First-principles data

monoclinic ZnSb2O6 (zinc antimonate) (C2/m) | rSCAN (remark: doubtful: it includes the strain energy of another functional's geometry) | formation energy -1.5 eV/atom
rhombohedral RuCo3Ag (R3m) | MS1 (remark: doubtful: it includes the strain energy of another functional's geometry) | formation energy 0.2 eV/atom
cubic ZnSbAs (P2_13), P = 1 GPa | PET-OMat-S (machine-learned potential) | volume 22 Å³/atom
rhombohedral SnSi5C6 (R3), -3% [0001] uniaxial strain | r2SCAN+rVV10 | calculated band gap 2.7 eV
monoclinic Ni3In2Te2 (C2/m), +1% equibiaxial strain in (100) | PBEsol+DMFT | largest lasting moment of a d shell in the paramagnet 0.071 μB | largest instantaneous moment of a d shell 0.965 μB | mass enhancement of the quasiparticles 1.230
monoclinic MnRuSi2 (P2_1) | r²SCAN | mean distance from the Ru site to its 13 nearest neighbours 2.683 Å
tetragonal CsNbO3 (cesium niobate) (P4mm) | PBEsol (remark: doubtful) | hole mass (harmonic mean over directions) 1.582 m_e
cubic Ag7Pb (Fm-3m) | HSE06 (remark: without LO-TO splitting) | highest zone-center phonon frequency 147 cm-1
hexagonal Mo4CuGeC2 (P-6m2), lattice parameters set to Mo4AuGeC2 values | PBEsol | density of states within about 0.2 eV of the Fermi level 0.622 states/eV per atom | shear modulus (Hill average) 76.75 GPa | Young's modulus (Hill average) 200.8 GPa | elastic constant C11 303.7 GPa | elastic constant C12 103.0 GPa | elastic constant C13 130.4 GPa
orthorhombic ordered SnS0.75Te0.25 (Cmmm) | PBEsol | formation energy -0.4 eV/atom
Pb2ZrTiO6 (Pmm2), +1.5% biaxial strain in the (001) plane | PBEsol (remark: without LO-TO splitting) | highest zone-center phonon frequency 688 cm-1
rhombohedral RbLaO2 (R-3m) | PBEsol0 | calculated smallest direct gap 5.483 eV
CrPd3 (I4/mmm), -1.6% biaxial strain in the (001) plane | rMS-RPBEl | density of states within about 0.2 eV of the Fermi level 1.152 states/eV per atom | spin polarisation near the Fermi level 60.27 % | largest spin moment on one atom 3.267 μB
monoclinic MgBeMn2Te4 (Cm), +1.5% [010] uniaxial strain | HSE06 | mean electron effective mass 0.71 m_e
Zr6Ge2N (P-31m) | SevenNet-0 (machine-learned potential) (remark: without LO-TO splitting) | highest zone-center phonon frequency 367 cm-1
Fe2MnNiGe8 (Immm) | PBEsol | density 6.746 g/cm³ | mean distance to the nearest neighbour 2.296 Å | lattice constant a 5.915 Å | lattice constant b 8.189 Å | lattice constant c 8.195 Å | mean distance from the Mn site to its 6 nearest neighbours 2.311 Å
tetragonal Y2ZrO2 (I4/mmm) | HSE06 | formation energy -2.0 eV/atom
trigonal Ta3CrAl2C2 (P3m1), +2% equibiaxial strain in (0001) | PBEsol+DMFT | largest lasting moment of a d shell in the paramagnet 0.429 μB | largest instantaneous moment of a d shell 2.015 μB | mass enhancement of the quasiparticles 1.204
rhombohedral Cr4TiC5 (R-3m) | r2SCAN+rVV10 | net magnetic moment 0.7 μB/atom
LaAlPAs (Cm) | PET-OMat-S+D3(BJ) (machine-learned potential) | formation energy -0.8 eV/atom
tetragonal CsKH2Cl4 (I422), lattice parameters set to CsKH2Br4 values | PBEsol | calculated band gap 5.0 eV
WRh (Pmma) | PBEsol | formation energy -0.2 eV/atom
tetragonal MnFeHfSi2 (I-4m2) | LDA | lowest optical phonon at the zone centre (negative if imaginary) 136.7 cm⁻¹
Hf4Ru2NiGa (R-3m) | SevenNet-0 (machine-learned potential) | shear modulus (Hill average) 20.95 GPa | Young's modulus (Hill average) 59.88 GPa | elastic constant C11 194.0 GPa | elastic constant C12 145.8 GPa | elastic constant C13 116.1 GPa | elastic constant C33 150.7 GPa